Simulation summary

DFT-HSE06 gives a Hf substitutional on Ge paired with a missing O atom in α-quartz GeO2 in P3_121 (charge +1, spin 1/2, about C1 symmetry, nucleus: Hf with 5 O at 1.88 to 2.40 Å, part of the defect, 4.49 Å from the atom with the most spin) (remark: this charge is never the stable one; the isotropic part lacks core polarization) a hafnium-177 hyperfine interaction tensor eigenvalue closest to zero of 0.09 MHz, an intermediate-magnitude principal value of the ¹⁷⁷Hf hyperfine tensor of 0.09 MHz and a ¹⁷⁷Hf A-tensor eigenvalue of largest magnitude of 0.14 MHz.
DFT-HSE06 predicts that a S substitutional on O paired with a W substitutional on Hf in monoclinic HfO2 (charge +1, spin 1/2, on the O site with 4 Hf at a mean 2.20 Å, about C1 symmetry, nucleus: Hf with 6 O at 2.00 to 2.36 Å and 1 S at 2.48 Å, 3.77 Å from the atom with the most spin) (remark: hardly checked against measurements for such a metal; the isotropic part lacks core polarization) has a hafnium-177 hyperfine interaction tensor eigenvalue closest to zero of 15.9 MHz, an intermediate-magnitude principal value of the ¹⁷⁷Hf hyperfine tensor of 16.0 MHz and a ¹⁷⁷Hf A-tensor eigenvalue of largest magnitude of 18.9 MHz.
DFT-HSE06 predicts that a C substitutional on O paired with an Y substitutional on Hf in HfZrO4 in Pc (polar orthorhombic phase, Hf and Zr in alternate (001) planes, charge 0, spin 1/2, on the O site with 2 Hf and 2 Zr at a mean 2.19 Å, about C1 symmetry, nucleus: Hf with 6 O at 2.07 to 2.24 Å and 1 C at 2.41 Å, 2.41 Å from the atom with the most spin) (remark: this charge is never the stable one; the isotropic part lacks core polarization) has a hafnium-177 hyperfine interaction tensor eigenvalue closest to zero of 60.5 MHz, an intermediate-magnitude principal value of the ¹⁷⁷Hf hyperfine tensor of 61.8 MHz and a ¹⁷⁷Hf A-tensor eigenvalue of largest magnitude of 80.7 MHz.
DFT-HSE06 predicts that a Hf substitutional on Si paired with a Cu interstitial in α-quartz SiO2 (charge +2, spin 1/2, about C1 symmetry, nucleus: Hf with 4 O at 1.88 to 2.02 Å, part of the defect, 2.97 Å from the atom with the most spin) (remark: hardly checked against measurements for such a metal; the isotropic part lacks core polarization) has a hafnium-177 hyperfine interaction tensor eigenvalue closest to zero of -5.91 MHz, an intermediate-magnitude principal value of the ¹⁷⁷Hf hyperfine tensor of -7.01 MHz and a ¹⁷⁷Hf A-tensor eigenvalue of largest magnitude of -7.27 MHz.